Relaxed structures from a DFT study of Re on Si's site at the Lomer edge dislocation in Si (Fd-3m)

They can include metastable forms and reference structures, such as a clean host or a free molecule. Learned potentials proposed many of the starting structures, and made any amorphous part.

The defect in the dipole's cell (ReSi559, charge +1, net moment 1.6 μB), relaxed in r2SCAN:
560
Lattice="19.118 -19.3038 -1.9265 19.1181 19.3038 1.9234 0 0 15.3992" pbc="T T T"
Si 22.768 -0.6 -0.054
Si 19.195 -17.247 -0.003
Si 21.212 -15.865 -0.003
Si 17.381 -15.841 -0.004
Si 15.887 -11.68 -0.004
Si 19.624 -11.739 -0.004
Si 23.468 -11.732 -0.003
Si 12.108 -11.57 -0.011
Si 25.449 -10.369 -0.002
Si 14.035 -10.301 -0.006
Si 17.779 -10.317 -0.003
Si 21.549 -10.345 -0.003
Si 8.274 -6.474 -0.002
Si 12.109 -6.483 -0.003
Si 15.827 -6.307 -0.002
Si 19.536 -6.188 0.001
Si 23.404 -6.165 -0.002
Si 27.358 -6.037 -0.002
Si 31.28 -6.038 -0.001
Si 10.194 -5.238 -0.001
Si 6.493 -5.02 -0.001
Si 13.894 -5.029 -0.001
Si 17.584 -4.811 -0.001
Si 21.405 -4.802 0.001
Si 25.298 -4.739 -0.001
Si 33.338 -4.736 -0.002
Si 29.322 -4.577 -0.002
Si 9.009 -1.24 -0.001
Si 11.393 -1.241 0
Si 5.413 -0.762 -0.001
Si 14.992 -0.762 -0.002
Si 1.54 -0.704 -0.001
Si 18.878 -0.691 -0.011
Si 35.899 -0.662 -0.005
Si 26.699 -0.571 0.009
Si 31.954 -0.542 -0.005
Si 18.846 -18.59 1.922
Si 17.576 -14.485 1.921
Si 21.393 -14.494 1.922
Si 19.528 -13.105 1.922
Si 23.395 -13.134 1.922
Si 15.823 -12.989 1.923
Si 10.172 -9.047 1.906
Si 14.042 -9.015 1.919
Si 17.782 -8.981 1.923
Si 21.552 -8.953 1.922
Si 25.451 -8.934 1.923
Si 29.315 -8.928 1.923
Si 12.106 -7.77 1.915
Si 8.263 -7.748 1.924
Si 15.889 -7.624 1.922
Si 19.628 -7.558 1.924
Si 23.472 -7.568 1.923
Si 27.379 -7.485 1.923
Si 10.199 -3.992 1.924
Si 6.589 -3.719 1.925
Si 13.806 -3.726 1.925
Si 17.403 -3.446 1.919
Si 21.248 -3.398 1.903
Si 25.184 -3.336 1.921
Si 33.464 -3.337 1.922
Si 29.328 -3.12 1.927
Si 8.512 -2.475 1.923
Si 11.888 -2.476 1.925
Si 4.99 -2.095 1.924
Si 15.408 -2.099 1.924
Si 19.219 -2.035 1.918
Si 23.102 -1.975 1.908
Si 35.567 -2.015 1.921
Si 27.089 -1.909 1.93
Si 31.569 -1.892 1.921
Si 7.941 1.898 1.924
Si 12.455 1.896 1.925
Si 3.938 2.024 1.924
Si 16.458 2.023 1.925
Si 20.322 2.066 1.929
Si 24.103 2.073 1.913
Si 34.513 2.101 1.92
Si 27.611 2.465 1.912
Si 30.992 2.479 1.919
Si 10.197 3.112 1.924
Si 6.044 3.345 1.924
Si 14.35 3.344 1.925
Si 18.299 3.44 1.926
Si 22.132 3.469 1.917
Si 25.687 3.712 1.904
Si 32.914 3.724 1.92
Si 29.296 3.985 1.917
Si 8.258 7.484 1.924
Si 12.133 7.484 1.925
Si 16.039 7.574 1.927
Si 19.863 7.594 1.946
Si 23.618 7.629 1.928
Si 27.333 7.677 1.878
Si 10.195 8.926 1.924
Si 14.058 8.936 1.925
Si 17.943 8.978 1.934
Si 21.726 8.989 1.924
Si 25.459 9.011 1.924
Si 29.271 8.964 1.9
Si 23.683 12.997 1.923
Si 16.111 13.143 1.926
Si 19.977 13.115 1.925
Si 18.112 14.503 1.924
Si 21.929 14.492 1.924
Si 19.198 -17.247 3.847
Si 21.214 -15.865 3.847
Si 17.385 -15.84 3.847
Si 15.894 -11.676 3.849
Si 19.627 -11.737 3.848
Si 23.469 -11.731 3.848
Si 12.12 -11.562 3.848
Si 25.45 -10.368 3.848
Si 14.045 -10.294 3.849
Si 21.551 -10.342 3.848
Si 8.278 -6.474 3.85
Si 12.102 -6.497 3.848
Si 15.828 -6.307 3.846
Si 19.543 -6.176 3.84
Si 23.402 -6.162 3.846
Si 27.356 -6.036 3.846
Si 31.281 -6.04 3.849
Si 10.197 -5.237 3.85
Si 6.495 -5.021 3.849
Si 13.889 -5.038 3.848
Si 17.584 -4.807 3.845
Si 21.413 -4.783 3.836
Si 25.294 -4.738 3.846
Si 33.336 -4.733 3.847
Si 29.322 -4.58 3.848
Si 9.007 -1.242 3.849
Si 5.414 -0.762 3.849
Si 14.981 -0.766 3.849
Si 1.541 -0.705 3.849
Si 18.858 -0.702 3.849
Si 35.902 -0.662 3.846
Si 26.677 -0.552 3.846
Si 31.959 -0.542 3.846
Si 7.548 0.547 3.849
Si 12.848 0.546 3.85
Si 3.604 0.671 3.848
Si 24.546 0.761 3.848
Si 34.092 0.769 3.845
Si 28.12 1.246 3.843
Si 30.501 1.247 3.846
Si 10.197 4.573 3.849
Si 6.17 4.743 3.849
Si 21.93 4.819 3.848
Si 25.598 5.01 3.839
Si 33.013 5.025 3.845
Si 29.303 5.232 3.842
Si 8.233 6.036 3.849
Si 12.159 6.036 3.849
Si 23.683 6.313 3.849
Si 27.379 6.461 3.841
Si 31.224 6.469 3.844
Si 21.726 10.325 3.85
Si 25.459 10.294 3.849
Si 19.88 11.747 3.85
Si 23.616 11.684 3.848
Si 12.134 11.819 3.849
Si 22.122 15.849 3.849
Si 18.293 15.874 3.848
Si 20.309 17.256 3.847
Si 17.784 -10.312 3.852
Si 11.389 -1.244 3.85
Si 22.734 -0.661 3.853
Si 16.791 0.669 3.85
Si 20.672 0.716 3.85
Si 14.222 4.741 3.85
Si 18.115 4.81 3.851
Si 16.113 6.169 3.85
Si 19.977 6.201 3.851
Si 14.061 10.37 3.85
Si 17.951 10.361 3.857
Si 16.034 11.744 3.853
Si 18.846 -18.59 5.772
Si 17.576 -14.485 5.772
Si 21.394 -14.494 5.772
Si 19.528 -13.106 5.772
Si 23.395 -13.134 5.772
Si 15.822 -12.991 5.773
Si 10.174 -9.045 5.792
Si 14.047 -9.011 5.777
Si 17.791 -8.968 5.775
Si 21.552 -8.949 5.773
Si 25.451 -8.932 5.773
Si 29.315 -8.927 5.772
Si 12.109 -7.768 5.783
Si 8.264 -7.748 5.776
Si 15.893 -7.617 5.776
Si 23.472 -7.563 5.773
Si 19.639 -7.538 5.775
Si 27.378 -7.482 5.772
Si 10.197 -3.993 5.775
Si 6.588 -3.719 5.774
Si 13.802 -3.729 5.772
Si 17.394 -3.454 5.773
Si 21.223 -3.43 5.774
Si 25.173 -3.344 5.772
Si 33.463 -3.337 5.772
Si 29.322 -3.116 5.77
Si 8.51 -2.475 5.774
Si 11.886 -2.477 5.776
Si 4.99 -2.095 5.774
Si 15.402 -2.102 5.773
Si 19.207 -2.047 5.775
Si 23.07 -2.025 5.776
Si 35.568 -2.015 5.771
Si 27.07 -1.901 5.768
Si 31.568 -1.892 5.771
Si 7.941 1.897 5.774
Si 12.453 1.895 5.775
Si 3.939 2.024 5.773
Si 16.454 2.022 5.775
Si 20.314 2.059 5.775
Si 24.108 2.099 5.766
Si 34.518 2.102 5.77
Si 27.621 2.474 5.77
Si 30.998 2.479 5.771
Si 10.196 3.112 5.774
Si 6.045 3.345 5.773
Si 14.348 3.343 5.776
Si 18.296 3.438 5.776
Si 22.125 3.465 5.774
Si 25.702 3.72 5.771
Si 32.919 3.725 5.77
Si 29.307 3.992 5.771
Si 8.259 7.484 5.774
Si 12.134 7.483 5.775
Si 16.04 7.571 5.775
Si 19.88 7.566 5.776
Si 23.611 7.624 5.775
Si 27.368 7.732 5.773
Si 10.196 8.926 5.774
Si 14.06 8.934 5.774
Si 17.955 8.961 5.775
Si 21.724 8.988 5.775
Si 25.456 9.01 5.774
Si 29.3 8.999 5.773
Si 23.685 12.996 5.774
Si 16.109 13.147 5.774
Si 19.979 13.115 5.774
Si 18.113 14.504 5.773
Si 21.931 14.492 5.773
Si 19.196 -17.247 7.697
Si 21.212 -15.865 7.696
Si 17.382 -15.842 7.697
Si 15.888 -11.677 7.697
Si 19.624 -11.738 7.697
Si 23.467 -11.731 7.697
Si 12.109 -11.568 7.706
Si 25.449 -10.368 7.697
Si 14.036 -10.299 7.702
Si 17.78 -10.313 7.696
Si 21.549 -10.343 7.697
Si 8.275 -6.473 7.701
Si 12.111 -6.481 7.702
Si 15.832 -6.302 7.702
Si 19.547 -6.172 7.709
Si 23.403 -6.161 7.7
Si 27.357 -6.035 7.698
Si 31.282 -6.041 7.693
Si 10.196 -5.237 7.701
Si 6.493 -5.02 7.7
Si 13.897 -5.027 7.702
Si 17.588 -4.803 7.704
Si 21.418 -4.778 7.714
Si 25.295 -4.737 7.699
Si 33.338 -4.736 7.695
Si 29.324 -4.582 7.691
Si 9.008 -1.241 7.699
Si 11.39 -1.243 7.7
Si 5.414 -0.762 7.699
Si 14.981 -0.766 7.699
Si 1.542 -0.705 7.699
Si 18.859 -0.703 7.701
Si 22.735 -0.66 7.698
Si 35.902 -0.663 7.696
Si 26.681 -0.554 7.69
Si 31.96 -0.542 7.695
Si 7.548 0.547 7.699
Si 12.848 0.546 7.7
Si 3.604 0.671 7.698
Si 16.791 0.668 7.7
Si 20.672 0.716 7.7
Si 24.548 0.76 7.681
Si 34.092 0.769 7.695
Si 28.122 1.246 7.697
Si 30.503 1.247 7.697
Si 10.197 4.572 7.7
Si 6.17 4.743 7.699
Si 14.222 4.74 7.701
Si 18.115 4.809 7.7
Si 21.931 4.817 7.703
Si 25.598 5.008 7.705
Si 33.013 5.025 7.696
Si 29.304 5.231 7.7
Si 8.233 6.036 7.699
Si 12.159 6.035 7.7
Si 16.113 6.169 7.7
Si 19.978 6.199 7.7
Si 23.683 6.312 7.7
Si 27.378 6.459 7.704
Si 31.224 6.469 7.699
Si 21.726 10.324 7.7
Si 25.459 10.293 7.7
Si 14.062 10.368 7.698
Si 17.952 10.361 7.693
Si 16.035 11.743 7.696
Si 19.88 11.747 7.699
Si 23.616 11.683 7.699
Si 12.136 11.816 7.698
Si 22.122 15.849 7.698
Si 18.293 15.874 7.698
Si 20.31 17.256 7.697
Si 18.843 -18.591 9.622
Si 17.568 -14.485 9.622
Si 21.389 -14.494 9.622
Si 19.523 -13.107 9.622
Si 23.392 -13.134 9.622
Si 15.812 -12.991 9.622
Si 10.178 -9.034 9.629
Si 14.045 -9.011 9.624
Si 17.783 -8.979 9.622
Si 21.552 -8.952 9.623
Si 25.451 -8.933 9.622
Si 29.315 -8.928 9.622
Si 12.112 -7.761 9.625
Si 8.258 -7.75 9.626
Si 15.892 -7.621 9.624
Si 19.63 -7.557 9.624
Si 23.472 -7.567 9.623
Si 27.379 -7.484 9.622
Si 10.199 -3.991 9.625
Si 6.589 -3.718 9.625
Si 13.81 -3.721 9.626
Si 17.407 -3.444 9.631
Si 21.254 -3.391 9.649
Si 25.189 -3.335 9.626
Si 33.466 -3.339 9.621
Si 29.335 -3.125 9.611
Si 8.512 -2.474 9.624
Si 11.889 -2.475 9.626
Si 4.99 -2.094 9.624
Si 15.412 -2.095 9.627
Si 19.223 -2.032 9.635
Si 23.11 -1.965 9.649
Si 35.568 -2.016 9.621
Si 27.102 -1.917 9.599
Si 31.572 -1.893 9.619
Si 7.942 1.897 9.624
Si 12.456 1.895 9.626
Si 3.938 2.024 9.623
Si 16.459 2.022 9.626
Si 20.323 2.066 9.621
Si 24.107 2.07 9.616
Si 34.514 2.1 9.621
Si 27.614 2.464 9.629
Si 30.995 2.479 9.623
Si 10.198 3.112 9.625
Si 6.045 3.345 9.623
Si 14.351 3.343 9.627
Si 18.299 3.44 9.627
Si 22.134 3.467 9.634
Si 25.69 3.709 9.639
Si 32.916 3.725 9.621
Si 29.298 3.985 9.626
Si 8.258 7.484 9.624
Si 12.133 7.484 9.624
Si 16.039 7.573 9.624
Si 19.865 7.591 9.607
Si 23.617 7.625 9.623
Si 10.195 8.927 9.624
Si 14.059 8.934 9.624
Si 17.945 8.976 9.616
Si 21.726 8.988 9.625
Si 25.458 9.009 9.625
Si 29.271 8.964 9.644
Si 23.684 12.998 9.624
Si 16.112 13.143 9.622
Si 19.977 13.115 9.623
Si 18.112 14.504 9.623
Si 21.93 14.493 9.623
Si 27.333 7.677 9.667
Si 19.181 -17.245 11.547
Si 21.204 -15.865 11.546
Si 17.362 -15.842 11.546
Si 15.889 -11.679 11.547
Si 19.625 -11.739 11.547
Si 23.468 -11.732 11.547
Si 12.114 -11.563 11.547
Si 25.449 -10.369 11.547
Si 14.04 -10.298 11.548
Si 17.78 -10.316 11.548
Si 21.549 -10.345 11.547
Si 8.273 -6.472 11.549
Si 12.109 -6.482 11.549
Si 15.828 -6.307 11.548
Si 19.537 -6.187 11.546
Si 23.405 -6.164 11.547
Si 27.359 -6.037 11.546
Si 31.281 -6.039 11.546
Si 10.194 -5.237 11.549
Si 6.492 -5.019 11.549
Si 13.895 -5.028 11.549
Si 17.584 -4.811 11.549
Si 21.406 -4.801 11.549
Si 25.298 -4.739 11.547
Si 33.338 -4.736 11.546
Si 29.323 -4.577 11.544
Si 9.01 -1.239 11.549
Si 5.413 -0.762 11.549
Si 1.54 -0.705 11.549
Si 35.9 -0.663 11.547
Si 26.729 -0.585 11.52
Si 31.957 -0.544 11.547
Si 7.548 0.548 11.549
Si 3.603 0.671 11.548
Si 34.086 0.767 11.545
Si 30.502 1.248 11.548
Si 10.197 4.574 11.549
Si 6.169 4.743 11.548
Si 18.114 4.818 11.547
Si 21.885 4.888 11.512
Si 32.999 5.025 11.547
Si 8.232 6.036 11.549
Si 12.158 6.036 11.55
Si 19.943 6.244 11.532
Si 23.692 6.306 11.545
Si 21.723 10.326 11.549
Si 14.06 10.371 11.548
Si 17.952 10.359 11.546
Si 16.035 11.743 11.547
Si 19.878 11.748 11.548
Si 23.613 11.684 11.548
Si 12.134 11.819 11.547
Si 22.121 15.849 11.548
Si 18.294 15.874 11.548
Si 20.309 17.256 11.547
Si 11.394 -1.24 11.551
Si 14.996 -0.76 11.553
Si 18.885 -0.69 11.565
Si 22.777 -0.593 11.621
Si 12.857 0.547 11.551
Si 16.811 0.675 11.553
Si 20.703 0.744 11.556
Si 24.683 0.805 11.565
Si 28.129 1.236 11.557
Si 14.222 4.743 11.55
Si 29.273 5.218 11.559
Si 16.109 6.173 11.553
Si 27.295 6.36 11.593
Si 31.199 6.457 11.554
Si 25.453 10.291 11.551
Si 25.506 4.854 11.657
Re 23.455 1.609 13.425
Si 18.843 -18.59 13.471
Si 17.567 -14.486 13.47
Si 21.389 -14.495 13.471
Si 19.522 -13.107 13.471
Si 23.392 -13.135 13.471
Si 15.811 -12.993 13.471
Si 10.178 -9.034 13.468
Si 14.045 -9.012 13.471
Si 17.784 -8.978 13.472
Si 21.553 -8.953 13.472
Si 25.452 -8.934 13.472
Si 29.315 -8.927 13.472
Si 12.113 -7.762 13.472
Si 8.259 -7.75 13.472
Si 15.892 -7.622 13.473
Si 19.632 -7.555 13.473
Si 23.473 -7.568 13.472
Si 27.379 -7.484 13.472
Si 10.197 -3.991 13.474
Si 6.589 -3.717 13.474
Si 13.806 -3.724 13.474
Si 17.396 -3.454 13.473
Si 21.223 -3.438 13.474
Si 25.189 -3.343 13.473
Si 33.465 -3.34 13.472
Si 29.326 -3.121 13.471
Si 8.511 -2.473 13.473
Si 11.887 -2.476 13.475
Si 4.989 -2.094 13.474
Si 15.408 -2.1 13.475
Si 19.214 -2.051 13.477
Si 23.073 -2.036 13.48
Si 35.568 -2.017 13.471
Si 27.089 -1.903 13.471
Si 31.569 -1.896 13.471
Si 7.942 1.898 13.474
Si 12.472 1.899 13.475
Si 3.933 2.025 13.473
Si 16.507 2.033 13.476
Si 20.458 2.105 13.48
Si 34.482 2.106 13.47
Si 27.463 2.435 13.469
Si 30.933 2.497 13.472
Si 10.204 3.113 13.474
Si 6.043 3.345 13.473
Si 14.373 3.349 13.475
Si 25.26 3.266 13.469
Si 18.354 3.466 13.478
Si 22.198 3.679 13.488
Si 32.872 3.727 13.47
Si 29.178 3.955 13.471
Si 8.258 7.484 13.474
Si 12.132 7.484 13.474
Si 16.037 7.577 13.475
Si 19.867 7.587 13.474
Si 23.604 7.616 13.475
Si 27.35 7.7 13.472
Si 10.195 8.927 13.474
Si 14.057 8.938 13.474
Si 17.946 8.974 13.474
Si 21.724 8.99 13.474
Si 25.45 9.001 13.473
Si 29.283 8.98 13.472
Si 23.683 12.998 13.473
Si 16.111 13.143 13.473
Si 19.977 13.115 13.474
Si 18.112 14.503 13.473
Si 21.929 14.493 13.473
Si 24.636 0.83 15.337
Si 25.505 4.854 15.283
Si 7.548 0.548 15.398
Si 12.855 0.547 15.4
Si 3.603 0.671 15.398
Si 16.807 0.673 15.399
Si 20.698 0.736 15.398
Si 34.085 0.767 15.395
Si 28.12 1.235 15.383
Si 30.495 1.246 15.394
Si 10.197 4.574 15.399
Si 6.169 4.742 15.398
Si 14.222 4.743 15.4
Si 18.115 4.82 15.406
Si 21.884 4.9 15.448
Si 32.998 5.024 15.394
Si 29.272 5.218 15.383
Si 8.232 6.036 15.398
Si 12.158 6.036 15.399
Si 16.108 6.174 15.398
Si 19.94 6.25 15.42
Si 23.694 6.311 15.406
Si 27.293 6.36 15.351
Si 31.198 6.457 15.387
Si 21.723 10.326 15.399
Si 25.453 10.291 15.395
Si 14.06 10.371 15.4
Si 17.952 10.359 15.402
Si 16.035 11.743 15.4
Si 19.878 11.748 15.399
Si 23.613 11.684 15.397
Si 12.134 11.82 15.399
Si 22.121 15.848 15.398
Si 18.293 15.873 15.398
Si 20.309 17.255 15.397
